Compound & Space group & Case & Method & Result \\
\hline
tetragonal ZrTaNb$_2$N$_4$ & P4mm & - & PET-OMat-S (machine-learned potential) & lowest optical phonon frequency at Γ (imaginary shown as negative) 64.72 1/cm \\
cubic Pt$_7$Au & Fm-3m & - & TM & average DOS within approximately ±0.2 eV of the Fermi level 1.429 states/eV per atom \\
hexagonal vanadium disilicide & - & uniaxial strain ε = +1.2% along [11-20] & CHGNet 0.3.0 (machine-learned potential) & energy relative to the unstrained structure 0.659 meV/atom; uniaxial stress (tension positive) 1.515 GPa \\
monoclinic SrZrP$_2$O$_8$ & C2/m & with the lattice vectors of BaZrP$_2$O$_8$ & r²SCAN0 & calculated direct gap E$_g$,dir 7.071 eV \\